First-principles data

optB88-vdW run on HfCu2 (space group P6/mmm), (11-20) surface, film thickness 12.7 Å finished: electron work function = 4.61 eV
DFT (PBEsol) run on NbW3Mo6 (space group P2_1/m), (100) surface, film thickness 14.9 Å finished: electron work function = 3.69 eV
N12 run on W3GeSi5 (space group I4mm), (110) surface, film thickness 6.8 Å finished: electron work function = 4.10 eV
DFT (r2SCAN) run on Ir2NiGe4, (001) film, about 11 Å thick (on the ordered crystal's own axes) finished: electron work function = 4.75 eV
DFT (r2SCAN) run on HfZr2Se3Te3, bromine-for-tellurium substitution (site 3 of 3) in a sheet, sublattice concentration 1/9 finished: electron work function = 4.88 eV
hybrid DFT (HSE06) run on NiSiP2 (space group P3m1), (11-20) surface, film thickness 6.9 Å finished: electron work function = 5.51 eV
MS0 run on MoCr4 (space group I4/m), (100) surface, film thickness 16.1 Å finished: electron work function = 4.30 eV
PBEsol+D3(BJ) run on LaAgAsF, thin (100)-oriented layer, approximately 8 Å thick, indexed in the unit cell of the ordered structure finished: electron work function = 3.68 eV